YAu3Ga2 [C2/m], (010) surface | r2SCAN meta-GGA | surface formation energy 1.08 J m-2
Ti5ON4 [Immm], (011) surface | r2SCAN meta-GGA | work function 3.14 eV
CaPbTe2 [P4/mmm] | AFQMC on cohesion (against r²SCAN+rVV10) | AFQMC correction to the cohesive energy -0.16 eV/atom
C2H6Se2 [Fdd2] | r²SCAN+D4 | shear modulus 4 GPa | Young's modulus of elasticity 11 GPa